Simulation summary

- aqueous oxidation of the Si-Si bond of Si(SiH3)(CH3)(OH)-SiH3 (a cluster model of silicon with carbon) by H2O2, with 3 extra water molecules treated explicitly, 1 mol L⁻¹ etchant, oxidation via a multistep mechanism: ωB97M-V/C-PCM//B3LYP-D4 (remark: this method missed its lab check) complexation free energy at 25 °C (reactant complex minus separated reactants) 24.2 kJ mol⁻¹, ΔG‡(TS1) relative to separated reactants (Si–O formation + 2 H transfers, 25 °C) 113.5 kJ mol⁻¹, Gibbs energy of the addition intermediate at 25 °C measured from the isolated reactants 105.2 kJ mol⁻¹, ΔG(isolated reactants → TS2) at 25 °C (Si-O formation, Si-Si and O-O cleavage and 2 H transfers in TS2) 122.9 kJ mol⁻¹, ΔG of the product complex vs. separated reactants (25 °C) -518.4 kJ mol⁻¹
- silicon–hydrogen bond cleavage by the OH⁻ ion in water for silicon modeled as a SiH(SiH$_3$)$_2$-H cluster, 1 further explicit water, etchant at 1 mol/L, associative path: r2SCAN-D4/SMD//B3LYP-D4 (remark: this method missed its lab check; with so few waters the separated reactants lie too high, so the etchant seems too reactive) complexation free energy at 25 °C (reactant complex minus separated reactants) 24.5 kJ mol⁻¹, Gibbs free energy of the first transition state (Si-O bond formation) relative to the separated reactants at 25 °C 34.1 kJ mol⁻¹, Gibbs energy of the addition intermediate at 25 °C measured from the isolated reactants 6.2 kJ mol⁻¹, ΔG‡ of TS2 (Si–H scission with H transfer, 25 °C) measured from the separated reactants 38.9 kJ mol⁻¹, ΔG of the product complex vs. separated reactants (25 °C) -69.0 kJ mol⁻¹
- aqueous cleavage of the Si-Si bond of Si(OSiH3)2(SiH3)-SiH3 (a cluster model of silicon under its native oxide) by HF, explicit solvation by 3 further H2O, 1 mol dm⁻³ etchant, by an associative mechanism: PBE0-D3(BJ)/SMD//B3LYP-D4 (remark: this method missed its lab check) complexation free energy at 25 °C (reactant complex minus separated reactants) 34.5 kJ mol⁻¹, ΔG‡(TS1) relative to separated reactants (Si–F formation + 2 H transfers, 25 °C) 53.7 kJ mol⁻¹, Gibbs energy of the addition intermediate at 25 °C measured from the isolated reactants 52.3 kJ mol⁻¹, free energy of the second transition state (Si–Si bond breaking, 2 hydrogen transfers) with respect to the isolated reactants at 25 °C 83.8 kJ mol⁻¹, ΔG of the product complex vs. separated reactants (25 °C) -75.5 kJ mol⁻¹
- aqueous Ga–N oxidation reaction between Br$_2$ and the GaCl$_2$(H$_2$O)–NH$_2$ molecular cluster model of GaN, 3 further explicit waters, etchant at 1 mol/L: ωB97M-V/C-PCM//B3LYP-D4 (remark: this method missed its lab check; includes the metal's uptake of water; the metal may hold too few waters) complexation free energy at 25 °C (reactant complex minus separated reactants) 22.5 kJ mol⁻¹, ΔG of the product complex vs. separated reactants (25 °C) 14.0 kJ mol⁻¹